ordered In0.75Al0.25P0.625Sb0.375 in Pm
functional: r2SCAN+D3(BJ)-ATM
calculated gap between filled and empty levels: 0.000 eV

YScPd in Pnma, (001) surface, 8.3 Å film
functional: HSE06
density of states within about 0.2 eV of the Fermi level: 0.915 states/eV per atom

HfAgCu in P4/mmm
functional: r2SCAN
volume: 17 Å³/atom

Y2Ni4GeSb3 in C222
functional: r2SCAN
density of states within about 0.4 eV of the Fermi level: 0.442 states/eV per atom

SrIr2Si2 in I4/mmm, N(i)[0], 25-atom host supercell
functional: mBEEF
density of states within about 0.4 eV of the Fermi level: 0.299 states/eV per atom

Al4As3P in Pm-3m
functional: PBEsol
volume: 18 Å³/atom

Cs2SrZn2Se4 in C2/m
functional: WC
remark: doubtful: it includes the strain energy of another functional's geometry
formation energy: -1.3 eV/atom

Y9In3O2 in P-3m1
functional: MS1
density of states within about 0.4 eV of the Fermi level: 0.787 states/eV per atom

UWB4 in Cmmm
functional: MS0
remark: doubtful: it includes the strain energy of another functional's geometry
formation energy: -0.4 eV/atom

Hf3Rh2In3 in P-62m
functional: HSE06
density of states within about 0.4 eV of the Fermi level: 0.359 states/eV per atom

Ca5Pd4Ag in P4/mmm, (110) surface, 5.0 Å film
functional: HSE06
remark: doubtful
work function: 2.7 eV

Ca2LaInSeS3 in Pm
functional: MACE-MPA-0+D3(BJ) (machine-learned potential)
bulk modulus: 37 GPa

SrMg6Ga2 in P4/mmm
functional: PBEsol
density of states within about 0.4 eV of the Fermi level: 0.403 states/eV per atom

NbAu in Cmme
functional: r2SCAN
volume: 18 Å³/atom

B8As3P5 in Cm
functional: GFN1-xTB (tight binding)
volume: 12 Å³/atom

K2MnI5 in I4mm
functional: GAM
largest spin moment on one atom: 4.076 μB

huntite-type YbAl3B4O12, V(B)[0] (site 2 of 2), 40-atom host supercell
functional: TASK
remark: 4f levels left out; 4f moments left out
calculated widest gap near the Fermi level: 5.422 eV
calculated gap between filled and empty levels: 0.683 eV

Rh3Sn7 in Im-3m, V(Sn)[0] (4-fold site), 40-atom host supercell
functional: HSE06
density of states within about 0.4 eV of the Fermi level: 0.290 states/eV per atom

NiAg2Al5 in R3m, (11-20) surface, 4.3 Å slab
functional: LDA
spin polarisation near the Fermi level: -9.93 %
largest spin moment on one atom: 0.274 μB

Rb2CaNiF6 in Fm-3m, Cu substituting for Ni, 1 in 4
functional: AK13
calculated gap between filled and empty levels: 0.000 eV

ordered Ga0.7Al0.3 in P-1, V(Ga)[0] (site 1 of 4), 30-atom host supercell
functional: LDA
density of states within about 0.4 eV of the Fermi level: 0.398 states/eV per atom

Ca2Pd9Bi in P4/mmm, neutral Ca vacancy, 24-atom cell, from the pure elements
functional: r2SCAN
formation energy: 4.0 eV

Hf3ZrNi4Ga2BiSb in C2
functional: SG4
remark: doubtful
mean electron effective mass: 0.52 m_e

FePd2Cu, (100)-oriented slab, thickness ≈ 8 Å, indexed as {110} in the underlying tetragonal cell, Ag substituted for the outermost Cu
functional: HISS
remark: doubtful: the cells may be in different spin or electronic states, so their differences needn't come from the stated change
net magnetic moment: 1.0 μB/atom

PdRhRu12 in P2/m
functional: WC
remark: doubtful: it includes the strain energy of another functional's geometry
energy of mixing from PdRu6 and RhRu6 in the R-3m structure: 8.024 meV/atom

ordered Hf0.6Ti0.4C in C2/m
functional: HSE06
density of states within about 0.4 eV of the Fermi level: 0.102 states/eV per atom

wolframite-type gallium tantalate, (010) surface, 11.2 Å slab
functional: HISS+SOC
electron affinity: 3.7 eV

ThTlTe2Br in P21/m
functional: PBEsol
transverse speed of sound in a polycrystal: 1.215 km/s
elastic Debye temperature: 120.0 K

theta-alumina in C2/m, Re(Al) (4-fold site), dopant: Re, 6.25%
functional: r2SCAN
net spin moment of the cell: 2 μB
largest spin moment on one atom: 1.080 μB

Ti6CSb2 in Fm-3m, (111) surface, 19.1 Å slab
functional: PET-MAD-S 1.6 (machine-learned potential)
surface energy: 1.4 J/m2

La2RhAs2 in P63/mmc, (10-10) surface, 11.0 Å film
functional: rev-vdW-DF2
density of states within about 0.2 eV of the Fermi level: 0.607 states/eV per atom

ordered Cd0.8Zn0.2Se0.4Te0.6 in R3m, (11-20) surface, 8.8 Å slab
functional: optPBE-vdW
remark: doubtful: it includes the strain energy of another functional's geometry
surface energy: 0.3 J/m2